r²SCAN run on trigonal Dy₃CdO₂(BH₄)₂Br₄F (P3) finished: ρ_calc = 5.23 g/cm^3, decomposition energy ΔEd (compound minus competing phases) = 43 meV atom⁻¹
r2SCAN+U run on rhombohedral Ca₃VO₄ (R3̄m) finished: ρ_calc = 3.86 g/cm^3, decomposition energy ΔEd (compound minus competing phases) = 24 meV atom⁻¹
r²SCAN run on trigonal Be₃WN₄ (P3̄m1) finished: ρ_calc = 5.88 g/cm^3, decomposition energy ΔEd (compound minus competing phases) = 23 meV atom⁻¹, E_coh = 5.77 eV/atom
optB86b-vdW run on orthorhombic Cs₂PdBi₂ (Cmce) finished: ρ_calc = 7.12 g/cm^3, decomposition energy ΔEd (compound minus competing phases) = 75 meV atom⁻¹, density of states at the Fermi level = 0.06 per eV per atom
r²SCAN run on rocksalt ZnO (Fm3̄m) finished: ρ_calc = 6.94 g/cm^3, decomposition energy ΔEd (compound minus competing phases) = 102 meV atom⁻¹, E_coh = 3.66 eV/atom [measured: density 6.91 g/cm³ (rock salt); ZnO (P63mc): cohesive energy 3.8 eV per atom (heat of atomization, solid oxide)]
r²SCAN run on MgMoN2 (R3m) finished: ρ_calc = 6.36 g/cm^3, decomposition energy ΔEd (compound minus competing phases) = 14 meV atom⁻¹, E_coh = 5.28 eV/atom
r2SCAN+rVV10 run on ScAgSi (F-43m) finished: ρ_calc = 5.08 g/cm^3, decomposition energy ΔEd (compound minus competing phases) = 214 meV atom⁻¹, E_coh = 4.45 eV/atom
r²SCAN run on rhombohedral HfAl₈C₇ (R3̄m) finished: ρ_calc = 4.29 g/cm^3, decomposition energy ΔEd (compound minus competing phases) = 7 meV atom⁻¹, E_coh = 5.85 eV/atom, density of states at the Fermi level = 0.09 per eV per atom
r²SCAN run on monoclinic LiReO₃ (P2/c) finished: ρ_calc = 8.03 g/cm^3, decomposition energy ΔEd (compound minus competing phases) = 28 meV atom⁻¹, E_coh = 5.42 eV/atom
r²SCAN run on Cr3O5 (Cmcm) finished: ρ_calc = 4.59 g/cm^3, decomposition energy ΔEd (compound minus competing phases) = 50 meV atom⁻¹, E_coh = 5.37 eV/atom, density of states at the Fermi level = 0.59 per eV per atom
r2SCAN+U run on monoclinic VAs₂O₅ (C2/c) finished: ρ_calc = 4.06 g/cm^3, decomposition energy ΔEd (compound minus competing phases) = 21 meV atom⁻¹
r²SCAN run on trigonal Ca₂Y₂Hf₄N₇ (P3m1) finished: ρ_calc = 8.48 g/cm^3, E_coh = 6.49 eV/atom, density of states at the Fermi level = 0.187 per eV per atom
r2SCAN+rVV10 run on RbGa12As11 (Pm-3n) finished: ρ_calc = 4.79 g/cm^3, E_coh = 3.24 eV/atom
GGA-PBEsol run on orthorhombic Ba₆Sr₄La₂Cu₃O₆N₆ (Immm) finished: ρ_calc = 5.89 g/cm^3, decomposition energy ΔEd (compound minus competing phases) = 50 meV atom⁻¹, density of states at the Fermi level = 0.29 per eV per atom
r2SCAN+U run on tetragonal AlTi₁₅O₃₂ (P4̄m2) finished: ρ_calc = 3.82 g/cm^3, decomposition energy ΔEd (compound minus competing phases) = 32 meV atom⁻¹, density of states at the Fermi level = 0.10 per eV per atom
r2SCAN+U run on orthorhombic YVO₃ (Pnma) finished: ρ_calc = 5.53 g/cm^3, decomposition energy ΔEd (compound minus competing phases) = -48 meV atom⁻¹